Calculated properties

[r2SCAN+rVV10] clean, distorted cubic TaN(100) surface, F atom (bonded to Ta of the surface; one of 2 alike) of reacted F2 (split into 2 × F (on Ta)), adsorbed at a surface density of 0.65 × 10¹⁴ per cm² (remark: the thin slab distorts; the surface is metastable, as it has a lower form; other products may be lower): bond length between adsorbate F and surface Ta = 1.90 Å, height above the topmost non-hydrogen atom of the adsorbate-free surface = 1.4 Å